r²SCAN+rVV10 run on SiCl4 adsorbed on the clean Si-Co-Si-terminated CoSi2(111) surface, 0.91 intact molecules per nm² (remark: at best metastable, as a reacted form is lower in r2SCAN+rVV10) finished: shortest nonbonded distance from adsorbate Cl to surface Si = 3.87 Å, largest change in Si-Cl bond length on adsorption = 0.002 Å
r²SCAN+rVV10 run on SiHCl3/α-quartz SiO2(0001) (bare, Si–O–Si-terminated), 0.70 intact molecules per nm² finished: shortest nonbonded distance from adsorbate Cl to surface Si = 3.71 Å, largest change in Si-Cl bond length on adsorption = -0.003 Å, largest change in Si-H bond length on adsorption = 0.000 Å